First-principles data

crystal & space group & case & theory & n at 589 nm (for ħω < direct E$_g$) & Δn at 589 nm (for hν < direct E$_g$) \\
\hline
Ca$_4$NCl$_5$ & C2/m, monoclinic & gap: HSE06, wavelength: 589, thickness: 500 & r²SCAN with independent particles and HSE06's gap, at 589 nm & 1.86 & 0.027 \\
BaC$_2$O$_2$N$_2$ & R-3c, rhombohedral & gap: HSE06, wavelength: 589, thickness: 500 & r²SCAN+rVV10 with independent particles and HSE06's gap, at 589 nm & 1.82 & 0.313 \\
Sr$_{24}$Hf$_6$O$_{35}$Te & P1, triclinic & gap: HSE06, wavelength: 589, thickness: 500 & r²SCAN with independent particles and HSE06's gap, at 589 nm & 1.97 & 0.047 \\
Cd$_2$ZnS$_3$ & Imm2, orthorhombic & gap: HSE06, wavelength: 589, thickness: 500 & r²SCAN with independent particles and HSE06's gap, at 589 nm & 2.45 & 0.014 \\
La2MgTiO6 & P21/c & gap: HSE06, wavelength: 589, thickness: 500 & r²SCAN+U with independent particles and HSE06's gap, at 589 nm & 2.16 & 0.028 \\
SrNb$_2$O$_6$ & P2$_1$/c, monoclinic & gap: HSE06, wavelength: 589, thickness: 500 & r²SCAN with independent particles and HSE06's gap, at 589 nm & 2.19 & 0.122 \\
Rb4ZrTe4 & P42/nmc & gap: HSE06, wavelength: 589, thickness: 500 & r²SCAN with independent particles and HSE06's gap, at 589 nm & 2.26 & 0.035 \\